tetragonal Zr5Te4 (space group #87), (110) slab, 15.2 Å film; r²SCAN; average nearest-neighbor distance ⟨d_NN⟩: 2.927 Å; height difference between the highest and lowest nuclei in the film: 12.81 Å; shortest interatomic distance d_min: 2.899 Å
YB2, (11-20) film, about 12 Å thick, with Sc for the outermost Y; GGA-PBEsol; average nearest-neighbor distance ⟨d_NN⟩: 2.046 Å; vertical height h between the lowest and highest atoms: 9.648 Å; nearest-neighbor distance between a substituted site and the rest of the film: 2.601 Å
tetragonal BaFe2PAs (space group #107), (100) slab, 7.7 Å film; GGA-PBEsol (remark: doubtful); average nearest-neighbor distance ⟨d_NN⟩: 2.410 Å; height difference between the highest and lowest nuclei in the film: 6.044 Å; shortest interatomic distance d_min: 2.122 Å
orthorhombic Ag3Sn, (100) slab, 4.8 Å film; GGA-PBEsol; average nearest-neighbor distance ⟨d_NN⟩: 2.914 Å; height difference between the highest and lowest nuclei in the film: 2.540 Å; shortest interatomic distance d_min: 2.906 Å
alpha-CsCl (space group #221), (110) slab, 11.2 Å film; r²SCAN; average nearest-neighbor distance ⟨d_NN⟩: 3.542 Å; height difference between the highest and lowest nuclei in the film: 8.721 Å; shortest interatomic distance d_min: 3.539 Å
tetragonal CoNi2Si6 (space group #139), (100) slab, 5.7 Å film; GGA-PBE; average nearest-neighbor distance ⟨d_NN⟩: 2.320 Å; height difference between the highest and lowest nuclei in the film: 3.959 Å; shortest interatomic distance d_min: 2.286 Å
FeNiB2, (010) film, about 7 Å thick (on the ordered crystal's own axes), with Co for the outermost Fe; GGA-PBEsol; average nearest-neighbor distance ⟨d_NN⟩: 1.925 Å; vertical height h between the lowest and highest atoms: 5.700 Å; nearest-neighbor distance between a substituted site and the rest of the film: 2.008 Å
hexagonal Pd2Si, (10-10) slab, 11.2 Å film; GGA-PBEsol; average nearest-neighbor distance ⟨d_NN⟩: 2.411 Å; height difference between the highest and lowest nuclei in the film: 9.631 Å; shortest interatomic distance d_min: 2.353 Å